Simulation summary

DFT-PBEsol predicts that Cu at the Σ5 (001) twist grain boundary in bcc Mo (one solute atom per 0.99 nm²) (remark: the same calculation in r2SCAN missed its lab check) has a segregation energy at the most stable site, relative to a substitutional site in bulk Mo (negative = favorable segregation) of -0.80 eV.

DFT (r2SCAN) gives Al at the coincidence interface of Mo(110) with β-Si3N4(0001) (one solute atom per 1.05 nm², matched at 15:2 surface cells, rotated by 19.5°, Si3N4 strained by 3.6% and 1.5%) (remark: not checked against measurements; an idealized interface, with no sites tried inside the Si3N4) a segregation energy at the most stable site, relative to a substitutional site in bulk Mo (negative = favorable segregation) of -0.30 eV.

DFT-PBEsol gives tin at the coincidence-lattice interface between the (110) face of Mo and the (001) face of TiN (0.84 nm² of interface per solute atom, surface cell ratio 12:10, relative rotation 26.2°, residual TiN strain -1.9% / -4.1%) (remark: not checked against measurements; an idealized interface, with no sites tried inside the TiN) a segregation energy at the most stable site, relative to a substitutional site in bulk Mo (negative = favorable segregation) of -0.63 eV.

RPBE gives interfacial Cl at coincident Mo(110)/3C-SiC(111) (Si-terminated) (0.84 nm² of interface per solute atom, surface cell ratio 6:5, relative rotation 19.5°, residual SiC strain 2.3% / 0.2%) (remark: not checked against measurements; an idealized interface, with no sites tried inside the SiC) a segregation energy at the most stable site, relative to a substitutional site in bulk Mo (negative = favorable segregation) of -2.25 eV.

RPBE predicts that fluorine at the coincidence-lattice interface of molybdenum (110) with the tantalum-terminated (0001) face of WC-type TaN (1.05 nm² of interface per solute atom, surface cell ratio 15:14, relative rotation 0.4°, residual TaN strain 1.4% / -0.7%) (remark: not checked against measurements; an idealized interface, with no sites tried inside the TaN) has a segregation energy at the most stable site, relative to a substitutional site in bulk Mo (negative = favorable segregation) of -1.46 eV.